First-principles data

[r²SCAN] Ca2NaCs3F9 [P-3m1]: DOS at the Fermi level = 0.85 per eV per atom, band value of the electronic specific heat coefficient = 29.9 mJ/(mol K²)
[r2SCAN+rVV10] Y5Te2 [C2/c]: DOS at the Fermi level = 0.72 per eV per atom, band value of the electronic specific heat coefficient = 11.97 mJ/(mol K²)
[r²SCAN] Ba5Au2Sb [I4/mcm]: DOS at the Fermi level = 0.45 per eV per atom, band value of the electronic specific heat coefficient = 8.48 mJ/(mol K²)
[r²SCAN] Ba2SrIn [P4/mmm]: DOS at the Fermi level = 0.68 per eV per atom, band value of the electronic specific heat coefficient = 6.40 mJ/(mol K²)
[r²SCAN] Tm2Co7B3 [P6/mmm]: DOS at the Fermi level = 0.38 per eV per atom, band value of the electronic specific heat coefficient = 10.9 mJ/(mol K²)
[r²SCAN] InZnSr6 [I4/mmm]: DOS at the Fermi level = 0.52 per eV per atom, band value of the electronic specific heat coefficient = 9.76 mJ/(mol K²)
[r2SCAN+rVV10] YbEu2N2 [P-3m1]: DOS at the Fermi level = 1.27 per eV per atom, band value of the electronic specific heat coefficient = 15.00 mJ/(mol K²)
[r²SCAN] CaLa2C [P-3m1]: DOS at the Fermi level = 0.69 per eV per atom, band value of the electronic specific heat coefficient = 6.56 mJ/(mol K²)